{"formula": "In2O3 in the amorphous phase", "case": "In atom (bonded to 6 O; 2.63 Å from the defect) at interstitial H (charge -1; as a hydroxyl; nearest metals In at 2.5 Å, In at 2.6 Å, In at 2.8 Å, In at 2.8 Å and In at 3.0 Å)", "xc": "DFT-r2SCAN", "remark": "such values missed their lab check, which had only other elements; a learned potential made the glass; it may ionize in a larger cell; metals trap two of the electrons, and in HSE06 such forms are almost never as stable as charge +1; includes a lasting rearrangement of the glass", "indium-115 quadrupolar coupling C_Q [MHz]": -207, "electric field gradient asymmetry parameter": 0.81}
{"formula": "(V_O + N) near the interface of β-Ga2O3(-201) with overlying amorphous Al2O3", "case": "0.7 Å into the a-Al2O3 from interface 2", "xc": "DFT-r2SCAN", "remark": "one site in one model; the glass itself may hold the carrier; includes a wider rearrangement of the stack; an unsure charge correction; the same calculation in HSE06 missed its lab check", "defect transition energy (+5/+1) measured upward from the top of the β-Ga2O3 valence band [eV]": 0.94, "defect transition energy (+5/0) measured upward from the top of the β-Ga2O3 valence band [eV]": 0.92}
{"formula": "reaction Rh(CH2CHCHCH2)(Cp)* + O* → Rh(CH2CHCHCH2)* + cyclo[CH(O)CHCHCHCH]* on Rh(100)", "xc": "r2SCAN+rVV10//rev-vdW-DF2", "remark": "this method puts whole depositions too far uphill; an adsorbate's ring lies on the surface, and has nearly left its metal", "reaction energy with each species adsorbed separately [eV]": 0.13}
{"formula": "wurtzite GaN", "sg": "P63mc", "case": "interstitial Au, charge +2, spin 1/2, about Cs symmetry, nucleus: Ga with 4 N at 1.88 to 2.22 Å, 1 Au at 2.33 Å and 3 Ga at 2.57 to 2.73 Å, part of the defect, 3.54 Å from the atom with the most spin", "xc": "r2SCAN on HSE06 geometries", "remark": "the isotropic part lacks core polarization; in a test radical the isotropic part was over 25% off the all-electron value", "isotropic hyperfine parameter a(⁶⁹Ga) [MHz]": -2.02, "Ga-69 dipolar hyperfine constant A_dip (A∥ = A_iso + 2A_dip) [MHz]": -1.04}